Simulation summary

formula & space group & method & result \\
\hline
Tl2CrBr4 & #139 & r2SCAN+U+rVV10 & interband ε2 (0.5 eV) 3.0; interband ε2 (0.75 eV) 2.6; interband ε2 (1 eV) 0.87; interband ε2 (1.25 eV) 0.38; interband ε2 (1.5 eV) 0.17; interband ε2 (2 eV) 0.33 \\
NaMnP2O7 & P21 & r2SCAN+U & energy above hull 0.0 meV/atom; density 3.16 g/cm³ \\
KYFeCl6 & C2 & r2SCAN+U+rVV10 & effective density of valence states at 300 K 5e+20 per cm³; distance to the next valence band of its spin 1.36 eV; distance to the valence top of the other spin 0.84 eV \\
LaRhPdSnSb & #129 & r²SCAN & states at the Fermi level per eV per atom of its element (La 5d) 0.56; states at the Fermi level per eV per atom of its element (La 4f) 0.092; states at the Fermi level per eV per atom of its element (Rh 4d) 0.44; states at the Fermi level per eV per atom of its element (Pd 4d) 0.25; states at the Fermi level per eV per atom of its element (Sn 5s) 0.032; states at the Fermi level per eV per atom of its element (Sn 5p) 0.31 \\